DFT results

## MnP-type tungsten monophosphide in Pnma, No. 62
MS1 results
calculated band gap: 0.00 eV
measured: band gap 0 eV (B31, a metal, no gap)

## AlGaInN₃ in Pmm2, No. 25, Pmm2 ordering, 60% unlike pairs
HSE06 hybrid DFT results
calculated band gap: 2.32 eV